Computed values

At the r²SCAN level, IrPt7 (space group Fm-3m) shows a real permittivity ε′ at 633 nm of -26 and an ε″(633 nm) of 23.
At the r²SCAN level, Cu₅Au₇Sn (space group Imm2, #44) shows a real permittivity ε′ at 633 nm of -13 and an ε″(633 nm) of 14.
At the r²SCAN level, Hf₄NiP (space group P4/mcc, #124) shows a real permittivity ε′ at 633 nm of -0.22 and an ε″(633 nm) of 20.
At the r²SCAN+rVV10 level, CdTlSb (space group Pnma) shows a real permittivity ε′ at 633 nm of 22 and an ε″(633 nm) of 29.
At the r²SCAN+rVV10 level, Sr₂PdBi₂ (space group C2/m, #12) shows a real permittivity ε′ at 633 nm of 5.9 and an ε″(633 nm) of 9.5.
At the r²SCAN level, BiSc3N2 (space group P63/mmc) shows a real permittivity ε′ at 633 nm of -4.0 and an ε″(633 nm) of 9.2.
According to r²SCAN+rVV10, CsAmSe₂ (space group R3̄m, #166) has a real permittivity ε′ at 633 nm of 6.1 and an ε″(633 nm) of 2.3.
According to r²SCAN, Co₂NiInN (space group P4/mmm, #123) has a real permittivity ε′ at 633 nm of 6.4 and an ε″(633 nm) of 15.